Computed values

At the r2SCAN+rVV10 + spin-orbit coupling level, lead atom replacing selenium in a free-standing 2H-MoSe2 monolayer (remark: such values missed their lab check) shows an ε(0/+) − Ev of 0.04 eV, an Ec − ε(0/+) of 1.43 eV, a CTL (+1/0) w.r.t. vacuum of -5.44 eV, an ε(-/0) − Ev of 1.07 eV, an Ec − ε(-/0) of 0.39 eV and a CTL (0/-1) w.r.t. vacuum of -4.41 eV.
At the ωB97M-V/SMD//B3LYP-D4 level, the aqueous oxidation of the Si-H bond of SiH2(NH2)-H (a cluster model of hydrogen-rich nitride or polysilazane) by peracetic acid (3 additional explicit water molecules, 1 M etchant, stepwise oxidation) (remark: this method missed its lab check; probably overstates the barrier, as another protonated group would leave first) shows a free energy of activation ΔG_act (25 °C, max. rise from reactants or any prior minimum) of 67.6 kJ mol⁻¹, a common logarithm of the transition-state theory (TST) rate per bond per second in 1 molar etchant at 25 °C of 0.9 and a log_10 of the per-bond second-order Eyring rate constant (M⁻¹ s⁻¹) at 25 °C in the dilute limit of 4.9.
According to r2SCAN on HSE06 geometries, C on O's site next to Zn on Al's site in α-Al2O3 (space group R-3c) (charge -1, spin 1, about C1 symmetry, nucleus: Zn with 4 O at 1.95 to 2.16 Å and 1 C at 2.14 Å, part of the defect, 2.14 Å from the atom with the most spin) has a ⁶⁷Zn electric quadrupole coupling e²qQ/h of 13.5 MHz and a spin density integrated over the atom's Voronoi cell of 0.091 electrons.
At the r2SCAN level, Al,H-codoped t-Hf0.5Zr0.5O2 (P42/nmc) with 3.12% Al on the cation sublattice and 1.56% H on the anion sublattice (fully relaxed Zr16Hf15AlO63H supercell, one special quasi-random structure) (remark: not checked against measurements; the cell is held, and may deform if free) shows a one third of the trace of the optical dielectric tensor of 4.86.
At the rev-vdW-DF2 on r2SCAN+rVV10 geometries level, one NO molecule in TiSi2O6 in the amorphous state (at one cell's bottleneck, in a ring of 3 Ti, 3 Si and 6 O atoms, centred 2.16 Å from the nearest atom of the undisturbed glass, closest contact N to O 2.32 Å) (remark: not checked against measurements; a learned potential made the glass; the search can miss sites where the gas takes an electron or reacts) shows a permeation energy barrier ΔE_perm (top of the easiest pathway through the glass, with the free gas as zero) of 0.82 eV and a percolation barrier for diffusion through the glass, measured from the deepest site of 1.17 eV.
At the HSE06 (partly with r2SCAN force constants) + T-matrix and Boltzmann transport level, the Cr_Ga defect in ZB gallium arsenide (charge q = 0, 2S = 3, n_def = 1×10²⁰ cm⁻³) (remark: the same calculation in r2SCAN missed its lab check; leaves out scattering by the defect's spin or reorientation; rough, as its electronic state depends on the k-points; rough, as an atom is too loosely held to be harmonic) shows an average rate of phonon scattering by defects at 0.5 THz from bond-stiffness changes alone of 130 ns⁻¹, an average rate of phonon scattering by defects at 1 THz from bond-stiffness changes alone of 69 ns⁻¹, an average rate of phonon scattering by defects at 1.5 THz from bond-stiffness changes alone of 40 ns⁻¹, an average rate of phonon scattering by defects at 2 THz from bond-stiffness changes alone of 48 ns⁻¹, an average rate of phonon scattering by defects at 3 THz from bond-stiffness changes alone of 44 ns⁻¹ and an average rate of phonon scattering by defects at 4 THz from bond-stiffness changes alone of 7.9 ns⁻¹.
According to r2SCAN+rVV10, the etch step (*O)3SiF + HF(g) + H2O(g) → (*O)2SiF2 + *OH + H2O(g) (HF breaking the Si-O back bond, with H2O as the proton's relay) on amorphous SiO2 with a surface concentration of 1.4 free –OH sites/nm² (Si site, starting coordination 1 F (1.58 Å) + 3 O (1.63, 1.63, 1.65 Å), rupture of the 1.65 Å bond, lateral cell area 1.45 nm²) (remark: one patch of a glass that a learned potential made; one site of one small amorphous model; other bonds change too; the surface is metastable, as it has a lower form) has a vibrational zero-point energy of the separated products relative to that of the separated reactants of 0.12 eV.
According to optB88-vdW//rev-vdW-DF2, the reaction Mo((CH3)3CN)2(N(CH3)2)2* → Mo(CH3C(CH2)(CH3)N)((CH3)3CN)(N(CH3)2)2* + H* on Si-terminated tetragonal MoSi2(112) precovered with 3.6 I per nm² (1.65 nm² cell) (remark: the same calculation in rev-vdW-DF2 missed its lab check on clean surfaces' barriers; the barrier may be too high, as the path starts above the reactants' lowest state; any barrier to entering the layer is left out) has a TS energy vs. gas-phase reactant of -0.72 eV.
According to r2SCAN, antimony diffusion via vacancies in hexagonal V2AlC (vanadium aluminum carbide) (space group P6_3/mmc, No. 194) (on the Al sublattice, in a pair with one Al vacancy) has a magnetic moment of Sb at the transition state of 0 μ_B, a saddle-point relaxation volume of 4.6 Å³, a shortest Sb–V separation in the transition-state geometry of 2.72 Å and a shortest Sb–Al separation in the transition-state geometry of 2.74 Å.
According to r2SCAN, an O atom (bonded to 3 Ga; 3.11 Å from the defect) at an O vacancy holding one H (charge +1; as H on metal; the missing O was bonded to 3 Ga; nearest metals Ga at 1.7 Å, Ga at 1.9 Å, Ga at 2.8 Å, Ga at 2.9 Å and Ga at 3.2 Å) in amorphous Ga2O3 (remark: not checked against measurements; a learned potential made the glass; without the cell's charged background, about 0.2 eV higher per unit of positive charge; with the core hole its sign may differ) has an initial-state O 1s core-level binding energy shift relative to the O average in the defect-free film of 0.17 eV and a ΔEB(O 1s, initial state) with respect to the same site in the defect-free cell of 0.40 eV.
At the RPBE ΔSCF on r2SCAN+rVV10 geometries level, a C atom (in C9H15Pt; bonded to 3 H and Pt; one of 3 alike) of the adsorbed product of the step Pt(MeCp)Me3 → C9H15Pt* + H* (Pt(MeCp)Me3 dissociates at a C-H bond of the ring's methyl) on clean Ru(0001) (adsorbate coverage of 0.99 per nm²) (remark: not checked against measurements; the product may have lower forms; a charge-transfer final state, so the main line may lie higher) shows a C 1s XPS chemical shift vs. C bonded to 3 H and Pt in gas-phase (MeCp)PtMe3 (adsorbate-free surface work function added) of 0.06 eV.
At the RPBE//rev-vdW-DF2 level, AlF3* → AlF2* + F* on C-precovered, Al-terminated Al3Ta(110) (8.6 C/nm²) (slab cell with a surface area of 1.4 nm²) (remark: the surface itself rearranges; the layer rearranges into a lower form than its reference; the layer has a lower arrangement that the search missed; counts from the reactant's rearranged layer; the top may be too high, as its layer is in a higher form than the reactant's; may include a further rebuilding of the surface) shows a transition-state energy relative to the adsorbed reactant of 0.64 eV.
At the HISS level, an O vacancy near the interface of SiO2 on Si0.75Ge0.25(110) strained to Si (2.4 Å into the amorphous SiO2 from interface 1, at a site bonded to 2 Si) (remark: one site in one model; one charge is only metastable; not converged with the cell's size; the same calculation in HSE06 missed its lab check) shows an E(+2/0) − EV, with EV of Si0.75Ge0.25 of -1.06 eV.
At the TASK on r2SCAN geometries level, CdTe (F-43m) with Cu on 6.25% of the Cd sites (9.0×10²⁰ cm⁻³) (periodic array of neutral dopants, at the undoped r2SCAN+rVV10 lattice, no spin-orbit coupling) (remark: not checked against measurements; the mass is rough, as the band is strongly mixed) shows a relative band velocity at EF (doped/undoped, with the dopant-array band-folding correction) of 0.91.
According to r2SCAN, a Zn atom (bonded to 4 O at 1.91 to 2.02 Å) (the highest in coupling of 3 such) in amorphous In-Ga-Zn oxide (In:Ga:Zn = 2:1:2) (defect-free, quenched sample 6) (remark: such values missed their lab check; a learned potential made the glass) has a ⁶⁷Zn quadrupole coupling constant (C_Q) of 17.7 MHz and a quadrupolar asymmetry parameter ηQ of 0.54.
At the HSE06 level, a nearest-neighbor Sn_C–Mg_C pair in cubic C (carbon) (space group Fd-3m, No. 227) (charge +1, spin 1/2, about Cs symmetry, nucleus: C with 3 C at 1.50 to 1.52 Å and 1 Sn at 1.99 Å, with the most spin, mean of 2 alike) shows an A_iso(¹³C) of 33.7 MHz, a ¹³C anisotropic hyperfine parameter b (A∥ = a + 2b) of 21.6 MHz, a spin density integrated over the atom's Voronoi cell of 0.176 electrons, an integrated s spin density inside the atomic PAW sphere of 0.009 electrons and a Np↑ − Np↓ in the atom's PAW sphere of 0.117 electrons.
According to HSE06 on r2SCAN geometries, a Zn atom (neighbours O at 1.94, 1.96, 2.05 and 2.14 Å; nearest metal Ga at 2.89 Å; 5.11 Å from the defect) at an O vacancy with one H 2.9 Å away (charge 0; as H on metal; the missing O was bonded to 1 Ga and 3 Zn; the metals nearest to the vacant site are Zn at 1.7 Å, Zn at 1.9 Å, Ga at 3.4 Å, Zn at 3.4 Å and Ga at 3.6 Å) in amorphous gallium zinc oxide with an atomic Ga:Zn ratio of 1:2 (remark: not checked against measurements; a learned potential made the glass; the isotropic part lacks core polarization; this form is never the stable one in HSE06) has an isotropic HFCC of ⁶⁷Zn of 7.0 MHz, a ⁶⁷Zn HFC tensor principal value of least magnitude of 6.8 MHz, a ⁶⁷Zn HFC tensor principal value of intermediate magnitude of 6.9 MHz and a largest-magnitude principal value of the ⁶⁷Zn hyperfine tensor of 7.4 MHz.
According to harmonic transition-state theory on optB88-vdW//rev-vdW-DF2, the reaction IrCp(CO)2* + O* → Ir(cyclo[CCHCHCHCH])(CO)2* + OH* on Ir(100) (remark: the same calculation in rev-vdW-DF2 missed its lab check on barriers; an adsorbate's ring lies on the surface, and has nearly left its metal) has a common logarithm of the rate constant of the forward reaction in s⁻¹ per site, at 200 °C and unit coverages of -2.1, a common logarithm of the rate constant of the forward reaction in s⁻¹ per site, at 300 °C and unit coverages of 0.6, a common logarithm of the rate constant of the forward reaction in s⁻¹ per site, at 400 °C and unit coverages of 2.4 and a log10 of the reverse rate coefficient in s⁻¹ per surface site at 300 °C, for unit coverages of the reacting species of -5.1.
According to rev-vdW-DF2, the band of the wag of BH2 bonded to Ge (one mode per cell) at the reacting site after the step BH3(g) → BH2* + H* (at two bonded surface atoms (bare Ge and bare Ge)) on otherwise H-terminated Ge(110) (1.4 nm² per periodic cell) (remark: the product may have lower forms) has a harmonic vibrational frequency of 813 1/cm.
At the PBEsol on r2SCAN+rVV10 geometries level, an MFM capacitor at V = 0 (film: Pca21 HfO2 (111), both electrodes: Ru (0001)) (6 cation planes thick, hcp Ru strained to fit the film, abrupt single-domain model, polarization counted from cubic fluorite, with 1/2 H added for each outermost cation at its top interface, polarized toward the top interface) (remark: not checked against measurements; includes any change in the interface's reconstruction) shows a hydrogenation energy of the interface relative to the stoichiometric one, referenced to H2 at 0 K, uncorrected of -0.60 eV per H added.
According to optB88-vdW//rev-vdW-DF2, the elementary step N2* → 2N* on Rh(211) in the presence of 9.4 NH* per nm² (slab cell with a surface area of 1.07 nm²) (remark: the same calculation in rev-vdW-DF2 missed its lab check on clean surfaces' barriers; the barrier may be too high, as the path starts above the reactants' lowest state; the layer rearranges into a higher form than its reference, and a lower one may exist) has a transition-state energy relative to the adsorbed reactant of 2.90 eV, a TS energy vs. gas-phase reactant of 2.58 eV and a change in transition-state energy from the clean surface, with both energies relative to the gas of 2.11 eV.
According to RPBE on rescaled r2SCAN geometries, a freestanding 0.48 nm (110) film of orthorhombic ZrSi2 (zirconium disilicide) (space group Cmcm, No. 63) (8 atomic planes, both surfaces truncated at the Si plane 0.37 Å above the next Si plane, current in the [1-10] direction at 300 K) (remark: not checked against measurements; partly reconstructed from the ideal cut) has a G_ball/W (ΔEF = -0.2 eV) of 1.73 G₀/nm, a G_ball/W (ΔEF = -0.1 eV) of 1.81 G₀/nm, a G_ball/W (ΔEF = +0.1 eV) of 2.01 G₀/nm and a G_ball/W (ΔEF = +0.2 eV) of 2.31 G₀/nm.
According to harmonic transition-state theory on rev-vdW-DF2, the elementary step Zn(C2H5)2* → Zn(C2H5)* + C2H5* on Mo(110) at an Cl precoverage of 8.0 nm⁻² (slab cell with a surface area of 1.12 nm²) (remark: this method missed its lab check on clean surfaces' barriers; the saddle has no imaginary mode on a rigid slab; the layer rearranges into a higher form than its reference, and a lower one may exist; may be too fast, as any rise to the separated fragments isn't counted) has a log10(reaction probability per collision from the gas) at 300 °C, site blocking by the layer ignored of -3.3.
At the ωB97M-V/SMD//B3LYP-D4 level, the aqueous cleavage of the Si-Ge bond of SiH2(GeH3)-GeH3 (a cluster model of SiGe) by water (no further explicit waters, etchant at 1 mol/L, direct path with no adduct) (remark: this method missed its lab check; ωB97M-V's barriers for Ge and SiGe are far above those from measured etch rates) shows a gas-phase electronic term ΔE‡_gas of the Gibbs energy of activation at 25 °C of 168.4 kJ mol⁻¹, a contribution of implicit solvation to the free energy of activation at 25 °C of -35.5 kJ mol⁻¹, a ZPE part of the Gibbs barrier (25 °C) of 4.3 kJ mol⁻¹, a finite-temperature enthalpy correction to the Gibbs free energy barrier (without ZPVE) at 25 °C of -2.3 kJ mol⁻¹ and a −TΔ‡S (25 °C) of 26.2 kJ mol⁻¹.
According to transition-state theory on PBEsol with r2SCAN+rVV10's prefactor, a single Pt adatom at a close-packed step on vicinal W(110) (remark: the same calculation in r2SCAN+rVV10 missed its lab check on barriers) has a terrace site-to-site jump frequency per path at 25 °C of 5.5 s⁻¹, a terrace site-to-site jump frequency per path at 100 °C of 970 s⁻¹, a terrace site-to-site jump frequency per path at 250 °C of 350000 s⁻¹ and a terrace site-to-site jump frequency per path at 400 °C of 9.2e+06 s⁻¹.
According to B3LYP-D4/C-PCM, the second intermediate in the aqueous cleavage of the Ge-N bond of GeF3-NHGe(OH)3 (a cluster model of the oxidised surface of a nitride of Ge) by HF with H3O⁺ (3 further explicit waters, etchant at 1 mol/L, its parts already together, associative path; at this point: adduct) has a Ge-N bond distance (bond to the leaving group) of 2.031 Å, a new-bond length d(Ge–O) of 1.797 Å and an angle between the newly bound group and the leaving group at the reaction center of 90 deg.
According to HSE06-D3(BJ)//r2SCAN+rVV10, the etch step (*N)Si(OH)3 + H2O(g) + H2O(g) → *NH + H2O(g) + Si(OH)4(g) (H2O breaking the last Si-N back bond, with a second H2O as the proton's relay; once the site has reacted with 2 H2O; the site also has a dative bond to *NH2) on β-Si3N4(10-10) slab capped with 4.5 NH2/nm² and 4.5 NH/nm² (A_cell = 1.32 nm²) has a theoretical electronic band gap of the thin slab prior to the step, with surface states included of 4.69 eV, an E_HOMO − E_vac of the slab before reaction of -5.67 eV, a pre-reaction lowest unoccupied energy level of the slab with respect to vacuum of -0.98 eV, a theoretical Eg (thin slab with surface states, after the step, any gaseous product desorbed) of 4.55 eV, a slab HOMO energy vs. vacuum after reaction, with any gas-phase product removed of -5.39 eV and a lowest unoccupied energy level of the slab relative to vacuum after the reaction step and removal of any gaseous product of -0.84 eV.
At the r2SCAN ΔSCF on r2SCAN+rVV10 geometries level, an N atom (in C11H24N3Zr; bonded to 2 C and Zr, and to Hf of the surface) of reacted ZrCp(NMe2)3 (turned into C11H24N3Zr (with H from the slab, on Hf and O)) on hydroxylated m-HfO2(001) slab with 7.6 bridge-bonded OH per nm² of surface (adsorbate coverage of 0.95 per nm²) (remark: its lab check passed, but had no case like this; other products may be lower) shows a N 1s core ionization energy (relative to the vacuum level of the surface with no adsorbate, calibrated using one experimental peak) of 402.95 eV.
According to ωB97X-D3(BJ), the BI(CH3)2 + HI → BI2CH3 + CH4 TS (protolysis, gas phase) (on the singlet surface) has a distance between the H and C atoms of the bond being made of 1.46 Å and a Mayer bond order of the forming H-C bond of 0.28.
According to r2SCAN, a regular Si-O bond near the interface of HfO2/SiO2 on Si(110) (1.0 Å into the amorphous SiO2 from interface 1, the upper (110) face of Si against SiO2, total charge 0, reaction: among the atoms of Si-O + HF, a step that breaks O-H and F-H and forms O-H, Si-F, O-Hf and Si-F) (remark: one path at one site in one model; not checked against measurements) has a total-energy change from initial to final state of 0.46 eV.
At the r2SCAN+rVV10 level, a shorted capacitor of wurtzite Al0.67Sc0.33N (0001) between W(110) electrodes (8 cation planes thick, ordered alloy with zigzag chains of the rarer cation, bcc W strained to fit the film, abrupt single-domain model, with 1/3 N removed for each outermost cation at its top interface, polarized toward the top interface, planes counted from the interface that the polarization points away from) (remark: not checked against measurements) shows an average cation charge from Bader analysis in cation layer 7 of 2.08 e and an average cation charge from Bader analysis in cation layer 8 of 1.58 e.
At the rev-vdW-DF2 level, an adlayer of ZrCp on Al-terminated D023-ZrAl3(110) (slab cell with a surface area of 2.45 nm²) (remark: a forced packing, past saturation) shows a WF at 4.9 per nm² of 3.38 eV and an average Bader charge per adsorbate at a coverage of 4.9 nm⁻² of 0.39 e.